Simulation summary

We ran HSE06 on r²SCAN+rVV10 geometries on bilayer H-MoTe2 with 3R-type AbA BcB stacking (at 1 GPa vertical pressure, sites listed from the bottom up, capitals for anions) (remark: not checked against measurements) and found that its calculated band gap is 1.38 eV.